Simulation summary

formula; case; theory; remark; lg(k_fwd/s⁻¹) at 200 °C; lg(k_fwd/s⁻¹) at 300 °C; lg(k_fwd/s⁻¹) at 400 °C; log₁₀ of the reaction probability per gas-surface collision at 300 °C, without blocking by the layer
the reaction MoO2I2* → MoO2I* + I* on Mo(110) precovered with 10.7 NH per nm²; 1.12 nm² cell; harmonic transition-state theory on RPBE//rev-vdW-DF2; "the layer rearranges into a higher form than its reference, and a lower one may exist; may be too fast, as any rise to the separated fragments isn't counted"; 5.2; 6.5; 7.4; -6.3